Computed values

Within DFT (r2SCAN), the 4H polytype of SiC (P6₃mc) with titanium substituted for 6.25% of its carbon atoms (3.0×10²¹ dopants per cm³) (neutral impurity under periodic boundary conditions, cubic-like (k) site surrounded by 4 Si, site-symmetry group m (C_s), cell held at the undoped r2SCAN lattice, without spin-orbit coupling) (remark: not checked against measurements; the structure may be peculiar to so small a cell) is found to have a computed mean energy of the lowest Ti d level in the gap (above the valence band edge) of 0.860 eV, a computed bottom of the lowest Ti d level in the gap (above the valence band edge) of 0.44 eV, a computed top of the lowest Ti d level in the gap (above the valence band edge) of 1.15 eV, a filling of the lowest Ti d level in the gap of 100 % and a share on Ti of the lowest Ti d level in the gap of 36 %.